| Crystal | Symmetry | Case | Theory | Area fraction of {110} facets in the Wulff shape [%] |
|---|---|---|---|---|
| ordered Hg₀.₈Cd₀.₂Se | #119 | face: (1 1 0) | r²SCAN+rVV10 | 0.0 |